First-principles data

We ran DFT-HSE06 on NaBa3SrTa3O12 (#166) (remark: doubtful: the cell and its end members may not have kept one structure) and found that its energy of mixing from NaBa4Ta3O12 and NaSr4Ta3O12 in the Im-3m structure is 1.712 meV/atom.